DFT results

With DFT (PBEsol), we obtain for Zn4TeSe2S (space group P-42m, tetragonal) (remark: doubtful) a low-frequency dielectric constant of 10.6.
Calculations on KYOS (space group Pmm2) with DFT (PBEsol) yield a low-frequency dielectric constant of 6.8.
Calculations on Cs2LiGaF6 (space group P-3m1, trigonal) with DFT (r2SCAN) yield a low-frequency dielectric constant of 7.6.
Calculations on Sn2SiGeO8 (space group Immm, orthorhombic) with DFT (PBE) (remark: doubtful) yield a low-frequency dielectric constant of 14.4.